PBEsol+DMFT run on triclinic CuWO4, (100) face, thickness t = 4.6 Å (remark: not the ground state) finished: largest screened d-shell local moment in the paramagnetic phase = 0.335 μB, highest instantaneous on-site magnetic moment of the d electrons = 0.664 μB
PBEsol+DMFT run on TiCoPtAl (I-4m2) finished: largest screened d-shell local moment in the paramagnetic phase = 0.238 μB, highest instantaneous on-site magnetic moment of the d electrons = 1.579 μB, effective mass enhancement = 1.301
PBEsol+DMFT run on V2Au3 (P4/nmm), (110) face, thickness t = 4.6 Å (remark: not the ground state) finished: largest screened d-shell local moment in the paramagnetic phase = 2.797 μB, highest instantaneous on-site magnetic moment of the d electrons = 3.101 μB
PBEsol+DMFT run on h-GaTe, point defect Co_Ga, sublattice concentration 1/16 finished: largest screened d-shell local moment in the paramagnetic phase = 2.592 μB, highest instantaneous on-site magnetic moment of the d electrons = 2.706 μB
PBEsol+DMFT run on Mg2Rh6C (Fm-3m) finished: largest screened d-shell local moment in the paramagnetic phase = 0.078 μB, highest instantaneous on-site magnetic moment of the d electrons = 1.233 μB, effective mass enhancement = 1.167
PBEsol+DMFT run on NaPt3O4 (Pm-3n), Mn substituting for Pt, 1 in 12 finished: largest screened d-shell local moment in the paramagnetic phase = 3.728 μB, highest instantaneous on-site magnetic moment of the d electrons = 3.841 μB
PBEsol+DMFT run on stannite Cu2MnSnSe4 (I-42m), point defect Pb_Sn, sublattice concentration 1/4 finished: largest screened d-shell local moment in the paramagnetic phase = 4.449 μB, highest instantaneous on-site magnetic moment of the d electrons = 4.497 μB
PBEsol+DMFT run on Mn2HfWO8 (Cmmm) (remark: not the ground state) finished: largest screened d-shell local moment in the paramagnetic phase = 3.861 μB, highest instantaneous on-site magnetic moment of the d electrons = 3.945 μB
PBEsol+DMFT run on CrRu5Si4 (P4/mmm), point defect Vac_Cr⁰, 40-site supercell (remark: not the ground state) finished: largest screened d-shell local moment in the paramagnetic phase = 1.931 μB, highest instantaneous on-site magnetic moment of the d electrons = 2.701 μB
PBEsol+DMFT run on Ca3Cu2Ni2As4 (P-3m1) finished: largest screened d-shell local moment in the paramagnetic phase = 0.075 μB, highest instantaneous on-site magnetic moment of the d electrons = 1.030 μB
PBEsol+DMFT run on HfCrRuAl (F-43m) finished: largest screened d-shell local moment in the paramagnetic phase = 3.074 μB, highest instantaneous on-site magnetic moment of the d electrons = 3.371 μB
PBEsol+DMFT run on Mn2FeGa, (110) film, about 8 Å thick, with Sn for the outermost Ga finished: largest screened d-shell local moment in the paramagnetic phase = 2.903 μB, highest instantaneous on-site magnetic moment of the d electrons = 3.216 μB